When the etch step COF2(g) → COF (on 2 Si) + F (on 1 Si) (COF2 breaking its C-F bond) on clean silicon (100) surface with buckled Si-Si dimers and p(2×2) periodicity (1.18 nm² cell) is calculated with r2SCAN+rVV10 (remark: not checked against measurements; the path starts from an adduct; the saddle covers only a later part of the step; the saddle covers only part of the step), the activation energy of the reverse reaction is 1.94 eV.